First-principles data

Formula  Space group  Case  Theory  Calculated band gap [eV]
Ti2MoAu(110) slab  P4/mmm  4.5 Å film  HSEsol  0.00
ordered Mg0.25Cd0.5Hg0.25Te  -  (11-20) slab, about 9 Å thick  hybrid DFT (HSE06)  2.12
Nb4SnC2P(11-20) slab  P-6m2  4.9 Å film  DFT (PBEsol)  0.00
TbPt2In  P63/mmc  -  hybrid DFT (HSE06)  0.00
ordered BiSbS1.5Te1.5  P2/m  two-dimensional crystal, 2 layers  r2SCAN+D3(BJ)  0.34
ordered Zr2CTe0.5Se0.5  P-6m2  -  DFT (PBEsol)  0.00
Y4In2O9  Cm  -  hybrid DFT (HSE06)  3.74
YPt3As(100) slab  I4mm  4.0 Å film  DFT (PBEsol)  0.00
Pd3Ni3AgAu2In6  R3  -  HISS  0.00
BaHOBr(010) slab  Pnma  8.6 Å film  hybrid DFT (HSE06)  5.38
TiRuRhZn  P4mm  -  hybrid DFT (HSE06)  0.00
SrCaScAgTe4  P2/m  -  optB88-vdW  0.30
BaVAs2O8  C2/m  (100) surface, 4.1 Å film  hybrid DFT (HSE06)  1.47
YPo  Fm-3m  (10-10) surface, 7.6 Å film  DFT (PBEsol)  0.00
CsKOs2F12  R-3m  -  hybrid DFT (HSE06)  3.58
RhPt2B  Pmmn  -  WC  0.00
HfZrN  P3m1  (11-20) surface, 14.5 Å film  DFT (PBEsol)  0.00
InHBr  C2/m  (001) surface, 17.9 Å film  hybrid DFT (HSE06)  2.79
Zr2CoGa(110) slab  P21/m  9.1 Å film  MVS  0.00
GeHfO3(11-20) slab  R3m  11.5 Å film  sX-LDA  3.46
CaMgAuIn  Cmc21  (010) surface, 15.6 Å film  MGGAC  0.00
Pb2TaRuO6  R-3  (11-20) surface, 5.6 Å film  hybrid DFT (HSE06)  1.85
Ti3MoC4  C2/m  -  hybrid DFT (HSE06)  0.00
Zr2NbSe6  C2/m  two-dimensional crystal, 2 layers  HSE06+D3(BJ)  0.00
Ta2Al  -  (101) slab, about 10 Å thick, with Ga for the outermost Al  hybrid DFT (HSE06)  0.00
ordered Ba0.5Sr0.5F(11-20) slab  R-3m  6.6 Å film  HISS+SOC  0.00
NbRh  -  (101) slab, about 11 Å thick, with Ta for the outermost Nb  DFT (r2SCAN)  0.00
TaW  P4/nmm  -  MS0  0.00
Fe3B(010) slab  Pnma  9.8 Å film  HSE12s  0.00
BaInP(110) slab  P4/nmm  9.6 Å film  GAM  0.00
TaW2Mo8  C2/m  -  HISS  0.00
AgAu3Sn(001) slab  C2/c  9.7 Å film  hybrid DFT (HSE06)  0.00